Simulation summary

crystal; space group; functional; compression modulus [GPa]
cubic K₂LaO₁₀Sb₃; P23; DFT (r2SCAN); 104
CrMoO4; I41md; r2SCAN+U; 227
trigonal Mo₈S₁₅Tc; P3m1; r2SCAN+rVV10; 64
tetragonal Bi₂Ta₅Te₂; P4/mmm; r2SCAN+rVV10; 65
tetragonal CdMgTe₄Zn₂; I4̄2m; r2SCAN+rVV10; 46
TlInS2; R-3m; DFT (r2SCAN); 54
cubic ordered Mg₀.₁₂₅Zn₀.₈₇₅Se; F4̄3m; r2SCAN+rVV10; 65
triclinic F₃₀GeHfMg₄Sn₄; P1̄; DFT (r2SCAN); 20
trigonal Ni₅O₁₅Sb₄; P3̄; DFT (r2SCAN); 172
trigonal aluminum tantalate; P3₁21; DFT (r2SCAN); 5
Ti5Nb3N10; Amm2; DFT (r2SCAN); 266
RuGe; Pm-3m; DFT (r2SCAN); 234